Computed values

* hexagonal La2O3 (space group P-3m1), interstitial N, in the lowest form on its migration path: r2SCAN meta-GGA (remark: not checked against measurements) defect relaxation volume in charge state -3 at EF = E_VBM 14.9 Å³, trace of the relaxation volume tensor for q = -3, EF at the CBM 14.0 Å³